compound  symmetry  case  functional  result  lab value
RbKNb2O6  Amm2  -  GGA-PBEsol  a-axis lattice constant 3.983 angstrom; lattice parameter b 7.968 angstrom; lattice parameter c 8.249 angstrom; mass per unit volume 5.155 g/cc; nearest-neighbor distance averaged over all atoms 2.099 angstrom  -
GaAl3N4  Pm  -  GGA-PBEsol  a-axis lattice constant 5.418 angstrom; lattice parameter b 3.130 angstrom; lattice parameter c 10.08 angstrom; mass per unit volume 4.014 g/cc; nearest-neighbor distance averaged over all atoms 1.897 angstrom; conventional-cell β 90.00 deg  -
VWN2  Pmn21  -  r²SCAN  a-axis lattice constant 3.065 angstrom; lattice parameter b 5.332 angstrom; lattice parameter c 5.549 angstrom; mass per unit volume 9.623 g/cc; nearest-neighbor distance averaged over all atoms 1.930 angstrom; min. V–1NN distance 1.906 angstrom  -
ordered FeSe0.25Te0.75  P4mm  -  PBE+D3(BJ)  a-axis lattice constant 3.575 angstrom; lattice parameter c 12.25 angstrom; mass per unit volume 7.265 g/cc; nearest-neighbor distance averaged over all atoms 2.491 angstrom; min. Fe–1NN distance 2.392 angstrom; distance from iron to the furthest atom in its first coordination sphere 2.568 angstrom  -
cubic LuH2  -  (111) in-plane biaxial strain of +1%  GGA-PBEsol  a-axis lattice constant 4.989 angstrom; mass per unit volume 9.467 g/cc; nearest-neighbor distance averaged over all atoms 2.151 angstrom; min. Lu–1NN distance 2.151 angstrom; distance from lutetium to the furthest atom in its first coordination sphere 2.163 angstrom; strain perpendicular to the (111) plane -0.415 %  unstrained LuH2 (fluorite type, Fm-3m): a = 5.033 Å; unstrained LuH2 (fluorite, Fm-3m): density 9.22 g/cm³
InGaScAlO6  R3  -3% uniaxial strain parallel to [0001]  GGA-PBE  a-axis lattice constant 5.259 angstrom; lattice parameter c 13.50 angstrom; mass per unit volume 5.431 g/cc; nearest-neighbor distance averaged over all atoms 1.976 angstrom; min. In–1NN distance 2.098 angstrom; distance from indium to the furthest atom in its first coordination sphere 2.321 angstrom  -
Al3NSb2  P3m1  -  GGA-PBE  a-axis lattice constant 3.974 angstrom; lattice parameter c 10.07 angstrom; mass per unit volume 4.081 g/cc; nearest-neighbor distance averaged over all atoms 2.309 angstrom; min. N–1NN distance 1.873 angstrom; distance from nitrogen to the furthest atom in its first coordination sphere 1.873 angstrom  -
Sn3PbGe4Si4  Cm  -1% uniaxial strain parallel to [010]  r²SCAN  a-axis lattice constant 13.84 angstrom; lattice parameter b 4.138 angstrom; lattice parameter c 11.94 angstrom; mass per unit volume 5.197 g/cc; nearest-neighbor distance averaged over all atoms 2.471 angstrom; min. Ge–1NN distance 2.383 angstrom  -
SnHf3O8  P3m1  (0001) in-plane biaxial strain of +1.5%  DFT-LDA  a-axis lattice constant 6.365 angstrom; lattice parameter c 10.02 angstrom; mass per unit volume 3.696 g/cc; nearest-neighbor distance averaged over all atoms 1.921 angstrom; min. Sn–1NN distance 1.922 angstrom; distance from tin to the furthest atom in its first coordination sphere 1.929 angstrom  -
ordered Sc0.5In0.5N  I4_1/amd  -  GGA-PBEsol  a-axis lattice constant 4.584 angstrom; lattice parameter c 9.079 angstrom; mass per unit volume 6.538 g/cc; nearest-neighbor distance averaged over all atoms 2.231 angstrom  -
NbP  I41md  -  GGA-PBE  a-axis lattice constant 3.342 angstrom; lattice parameter c 11.45 angstrom; mass per unit volume 6.438 g/cc; nearest-neighbor distance averaged over all atoms 2.542 angstrom; min. P–1NN distance 2.542 angstrom; distance from phosphorus to the furthest atom in its first coordination sphere 2.545 angstrom  a = 3.334, c = 11.378 Å (β, NbAs type), density 6.5 g/cm³ (tetragonal, 298 K)
SnTe2  Fd-3m  -  GGA-PBEsol  a-axis lattice constant 11.34 angstrom; mass per unit volume 6.807 g/cc; nearest-neighbor distance averaged over all atoms 2.979 angstrom  -
2H-AlN  -  +3% uniaxial strain parallel to [11-20]  GGA-PBEsol  a-axis lattice constant 3.116 angstrom; lattice parameter c 4.950 angstrom; mass per unit volume 3.210 g/cc; nearest-neighbor distance averaged over all atoms 1.895 angstrom; min. N–1NN distance 1.895 angstrom; distance from nitrogen to the furthest atom in its first coordination sphere 1.908 angstrom  unstrained AlN (hexagonal, P63mc): density 3.26 g/cm³ (theoretical); unstrained AlN (wurtzite, P63mc): a = 3.111, c = 4.978 Å (298 K)
CrFeO3  R-3  -2.4% uniaxial strain parallel to [0001]  GGA-PBE  a-axis lattice constant 5.064 angstrom; lattice parameter c 13.39 angstrom; mass per unit volume 5.220 g/cc; nearest-neighbor distance averaged over all atoms 1.939 angstrom; min. O–1NN distance 1.936 angstrom; distance from oxygen to the furthest atom in its first coordination sphere 2.222 angstrom  unstrained CrFeO3 (R-3c): density 5 g/cm³
TiWRu3Ni3  Pmm2  +1.5% biaxial strain in the (100) plane  GGA-PBE  a-axis lattice constant 3.626 angstrom; lattice parameter b 3.814 angstrom; lattice parameter c 7.691 angstrom; mass per unit volume 11.10 g/cc; nearest-neighbor distance averaged over all atoms 2.616 angstrom; min. Ti–1NN distance 2.631 angstrom  -
ordered Zn0.25Cd0.75Se  I-42m  -2.4% uniaxial strain parallel to [110]  PBE+D3(BJ)  a-axis lattice constant 6.363 angstrom; lattice parameter c 9.244 angstrom; mass per unit volume 6.380 g/cc; nearest-neighbor distance averaged over all atoms 2.616 angstrom; min. Zn–1NN distance 2.546 angstrom; distance from zinc to the furthest atom in its first coordination sphere 2.571 angstrom  -